| Crystal | Space group | Case | Method | Remark | Result |
|---|---|---|---|---|---|
| BaMg3Sn2 | C2/m | - | r²SCAN | - | single-axis rms displacement u_rms (Ba, 0 K) 0.043 angstrom; single-axis rms displacement u_rms (Mg, 0 K) 0.065 angstrom; single-axis rms displacement u_rms (Sn, 0 K) 0.042 angstrom |
| TiO(IO3)2 | Cmc21 | at a temperature of 300 K | r2SCAN+rVV10 | - | frequency at which the normalised accumulated lattice thermal conductivity reaches 50% 50 cm^-1; frequency at which the normalised accumulated lattice thermal conductivity reaches 90% 312 cm^-1 |
| Bi3SeS3 | P21/m | - | r2SCAN + SOC | The undoped crystal's own electrons and holes change the coefficient by 10 μV/K or more up to 10²¹ per cm³ at 300 K, up to 10²¹ at 600 K and up to 10²¹ at 900 K, and the second set's often at heavier doping and lower temperature too. Those values, of which some even have their sign reversed, hang on the overlap, and on giving electrons and holes the same relaxation time. r2SCAN can close a real gap. HSE06 gives these bands no gap | intrinsic σ/τ at 300 K 220 ×10¹⁸ per Ω m s; intrinsic σ/τ at 600 K 210 ×10¹⁸ per Ω m s; intrinsic σ/τ at 900 K 200 ×10¹⁸ per Ω m s |
| Mg2Rh5GaB2 | P4/mbm | - | r²SCAN | - | single-axis rms displacement u_rms (Mg, 0 K) 0.055 angstrom; single-axis rms displacement u_rms (Rh, 0 K) 0.033 angstrom; single-axis rms displacement u_rms (Ga, 0 K) 0.037 angstrom; single-axis rms displacement u_rms (B, 0 K) 0.059 angstrom |